Calculated properties

the Pt₈Ag(0001) surface in P3̄1m (13.6 Å film) was studied in hybrid DFT (HSE06) (remark: doubtful: it includes the strain energy of another functional's geometry), where its surface energy per unit area equals 1.54 J/m2.

Ba₃Au₄ in Immm was studied in MACE-MPA-0 (machine-learned potential), where its E_form equals -0.73 eV/atom.

Within r²SCAN+D3(BJ), Ga incorporated on the Si sublattice (Ga_Si) in CuInSiO₄ in Imma (1 in 6) (remark: doubtful: it includes the strain energy of another functional's geometry) is found to have a ΔE_sub of 2.48 eV.

W incorporated on the Ti sublattice (W_Ti) (next to 8 Al and 4 Ti) in Ti₃AgAl₄ in P2/m (16.7% W) was studied in DFT (LDA), where its DOS within ~0.4 eV of EF equals 0.655 states/eV per atom.